First-principles data

Compound	Symmetry	System	expt.	Method	Result
Ta₇Co₆ mu phase	-	-	-	r2SCAN	lattice constant a 4.935 Å; lattice constant c 26.04 Å; density 14.70 g/cm³; mean distance to the nearest neighbour 2.540 Å; shortest distance from Co to its first shell of neighbours 2.410 Å; longest distance from Co to its first shell of neighbours 3.007 Å
triclinic C₁₄H₄Te₁₂	P1̄, triclinic	-	-	r2SCAN+D3(BJ)	lattice constant a 6.871 Å; lattice constant b 6.900 Å; lattice constant c 14.07 Å; density 4.517 g/cm³; mean distance to the nearest neighbour 1.576 Å; shortest distance from H to its first shell of neighbours 1.087 Å
tetragonal SrMoPO₂	P4/mmm, tetragonal	under an applied pressure of 4 GPa	-	r2SCAN	lattice constant a 4.005 Å; lattice constant c 4.759 Å; density 5.364 g/cm³; mean distance to the nearest neighbour 2.244 Å
hexagonal YNiIn	P6̄2m, hexagonal	-	a = 7.486, c = 3.784 Å (Fe2P type)	r2SCAN	lattice constant a 7.435 Å; lattice constant c 3.766 Å; density 7.252 g/cm³; mean distance to the nearest neighbour 2.788 Å; shortest distance from Y to its first shell of neighbours 2.930 Å; longest distance from Y to its first shell of neighbours 3.269 Å
orthorhombic CClF₃	Cmc2₁, orthorhombic	under an applied pressure of 4 GPa	-	HSE06+D3	lattice constant a 6.597 Å; lattice constant b 8.994 Å; lattice constant c 4.397 Å; density 2.659 g/cm³; mean distance to the nearest neighbour 1.409 Å
orthorhombic Cu₄Cd₂HfSnS₈	Amm2, orthorhombic	-0.8% strain applied along the [100] axis	-	HSE06	lattice constant a 7.896 Å; lattice constant b 7.958 Å; lattice constant c 10.91 Å; density 5.002 g/cm³; mean distance to the nearest neighbour 2.375 Å; shortest distance from Hf to its first shell of neighbours 2.393 Å
orthorhombic In₂AlAsSb₂	F222, orthorhombic	-	-	r2SCAN	lattice constant a 3.125 Å; lattice constant b 7.884 Å; lattice constant c 24.01 Å; density 6.458 g/cm³; mean distance to the nearest neighbour 2.820 Å; shortest distance from In to its first shell of neighbours 2.839 Å
trigonal WMo₂S₂Se₄	P3m1, trigonal	-	-	r2SCAN+D3(BJ)	lattice constant a 3.252 Å; lattice constant c 19.80 Å; density 6.918 g/cm³; mean distance to the nearest neighbour 2.486 Å
hexagonal TlGaSeTe	P6̄m2, hexagonal	under biaxial strain of -1.5% in the (0001) plane	-	r2SCAN+D3(BJ)	lattice constant a 4.008 Å; lattice constant c 17.09 Å; density 6.712 g/cm³; mean distance to the nearest neighbour 2.656 Å; shortest distance from Ga to its first shell of neighbours 2.442 Å; longest distance from Ga to its first shell of neighbours 2.536 Å
C15 UIr₂	-	-	a = 7.494 Å (MgCu2 type), density = 19.62 g/cm³ (MgCu2 type (C15), 293 K, X-ray powder diffraction)	PBEsol	lattice constant a 7.431 Å; density 20.15 g/cm³; mean distance to the nearest neighbour 2.778 Å
monoclinic Hf₂Co₃Ni₄	C2/m, monoclinic	under biaxial strain of -1.6% in the (010) plane	-	r2SCAN	lattice constant a 4.523 Å; lattice constant b 8.204 Å; lattice constant c 6.213 Å; density 11.52 g/cm³; mean distance to the nearest neighbour 2.397 Å; shortest distance from Ni to its first shell of neighbours 2.347 Å
rhombohedral Sn₂Hg₂SeTe₃	R3̄m, rhombohedral	-	-	r2SCAN	lattice constant a 4.338 Å; lattice constant c 42.50 Å; density 7.913 g/cm³; mean distance to the nearest neighbour 3.024 Å